Within transition-state theory on RPBE//r2SCAN+rVV10, the reaction SiH2Cl2(g) → SiH2Cl* + Cl* (dissociative adsorption) at neighbouring atoms of two dimers in one row (bare Si and bare Si) on Si(001)-(2×1) with all other surface sites capped by H (A = 2.36 nm² per surface cell) (remark: r2SCAN+rVV10 missed its lab check on barriers) is found to have a log10 of the rate of crossing the barrier in s⁻¹ (from the gas at 1 Torr, per free site, 400 °C) of -2.9, a log10 of the rate of crossing the barrier in s⁻¹ (from the gas at 1 Torr, per free site, 600 °C) of -1.8, a log10 of the rate of crossing the barrier in s⁻¹ (from the gas at 1 Torr, per free site, 800 °C) of -1.1 and a log10 of the rate of crossing the barrier in s⁻¹ (from the gas at 1 Torr, per free site, 1000 °C) of -0.6. The etch step (*O)SiF3 + MeOH(g) → *OH + SiF3(OCH3)(g) (MeOH breaking the last Si-O back bond; once the site has reacted with 1 HF) on hydroxylated α-quartz SiO₂(0001) (9.7 geminal silanols/nm²) (simulation cell of 1.44 nm²) was studied in transition-state theory on r2SCAN+rVV10 (remark: this method missed its lab check on barriers), where its log10 of the rate of crossing the barrier in s⁻¹ (from the gas at 1 Torr, per free site, 25 °C) equals -7.9, its log10 of the rate of crossing the barrier in s⁻¹ (from the gas at 1 Torr, per free site, 250 °C) equals -4.3, its log10 of the rate of crossing the barrier in s⁻¹ (from the gas at 1 Torr, per free site, 600 °C) equals -2.2, its log10 of the rate constant of crossing the barrier in s⁻¹ (from the adsorbed state, 25 °C) equals -5.4, its log10 of the rate constant of crossing the barrier in s⁻¹ (from the adsorbed state, 250 °C) equals 2.8 and its log10 of the rate constant of crossing the barrier in s⁻¹ (from the adsorbed state, 600 °C) equals 7.2.